formula; functional; remark; dielectric film density [g/cm^3]; optical dielectric constant of the insulator
amorphous Al0.7Pr0.3O1.5 gate dielectric on 4H-SiC; DFT-r2SCAN; a learned potential made the glass; 4.199; 3.103
amorphous TiO1.22N0.52 gate dielectric on 4H-SiC; DFT-r2SCAN; a learned potential made the glass; 3.604; 6.176
amorphous Al0.8Si0.2O1.6 gate dielectric on InSb; DFT-r2SCAN; "a learned potential made the glass; this method failed its lab check"; 2.727; 2.516
amorphous Al0.9La0.1O1.5 gate dielectric on monolayer MoTe2; DFT-r2SCAN; "a learned potential made the glass; this method failed its lab check"; 3.393; 2.827
amorphous Al0.6Ca0.4O1.3 on GaN; DFT-r2SCAN; a learned potential made the glass; 2.822; 2.763
amorphous Al0.9Hf0.1O1.55 gate dielectric on monolayer MoS2; DFT-r2SCAN; "a learned potential made the glass; this method failed its lab check"; 3.883; 2.891
amorphous AlO1.29N0.14 gate dielectric on GaAs; DFT-r2SCAN; "a learned potential made the glass; this method failed its lab check"; 3.122; 2.936
amorphous Sr0.8Ga0.2O1.1 gate dielectric on 4H-SiC; DFT-r2SCAN; a learned potential made the glass; 4.477; 3.252
amorphous Ca0.9Sc0.1O1.05 gate dielectric on Ge; DFT-r2SCAN; "a learned potential made the glass; this method failed its lab check"; 3.019; 3.414
amorphous Al0.5Ca0.5O0.76N0.33 on 4H-SiC; DFT-r2SCAN; a learned potential made the glass; 2.914; 3.433
amorphous Sc0.7Si0.3O1.41N0.16 gate dielectric on GaN; DFT-r2SCAN; a learned potential made the glass; 3.335; 3.757
amorphous Al0.9Si0.1O1.55 gate dielectric on monolayer WS2; DFT-r2SCAN; "a learned potential made the glass; this method failed its lab check"; 2.859; 2.587
amorphous Al0.9La0.1O1.5 gate dielectric on 4H-SiC; DFT-r2SCAN; a learned potential made the glass; 3.393; 2.827
amorphous Ca0.7Si0.3O1.11N0.12 gate dielectric on InP; DFT-r2SCAN; "a learned potential made the glass; this method failed its lab check"; 2.820; 2.977
amorphous Sr0.8Hf0.2O1.2 gate dielectric on GaN; DFT-r2SCAN; a learned potential made the glass; 5.081; 3.273
amorphous Al0.9Hf0.1O1.13N0.28 gate dielectric on Si; DFT-r2SCAN; "a learned potential made the glass; this method failed its lab check"; 3.823; 3.201
amorphous Ti0.7Sc0.3O1.85 gate dielectric on GaN; DFT-r2SCAN; a learned potential made the glass; 3.511; 4.641
amorphous Sc0.7Ga0.3O1.5 on InGaAs2; DFT-r2SCAN; "a learned potential made the glass; this method failed its lab check"; 4.095; 3.966
amorphous Sc0.7Sn0.3O1.65 gate dielectric on Si; DFT-r2SCAN; "a learned potential made the glass; this method failed its lab check"; 4.600; 4.070
amorphous Sc0.9Ba0.1O1.45 gate dielectric on 4H-SiC; DFT-r2SCAN; a learned potential made the glass; 3.910; 4.057
amorphous Nb0.7Al0.3O2.2 gate dielectric on monolayer WSe2; DFT-r2SCAN; "a learned potential made the glass; this method failed its lab check"; 3.624; 3.648
amorphous Al0.8Si0.2O1.6 gate dielectric on 4H-SiC; DFT-r2SCAN; a learned potential made the glass; 2.727; 2.516
amorphous TixZr1−xO2 (x = 0.8) gate dielectric on Ge; DFT-r2SCAN; "a learned potential made the glass; this method failed its lab check"; 3.674; 4.590
amorphous TixGe1−xO2 (x = 0.7) gate dielectric on InGaP2; DFT-r2SCAN; "a learned potential made the glass; this method failed its lab check"; 3.131; 3.585